At the PBEsol level, orthorhombic intermetallic Co4IrNiAl2 (#65) shows a D(E) averaged from about 0.2 eV below to about 0.2 eV above EF of 1.034 states/eV per atom, a spin polarization near the Fermi level of -24.01 % and a max. atomic spin moment ms of 0.583 μ_B.

At the r²SCAN+rVV10 level, tetragonal francium nickel hydride (Fr2NiH4) (#139) (remark: doubtful) shows a hole conductivity effective mass (directional harmonic mean) of 6.809 m₀.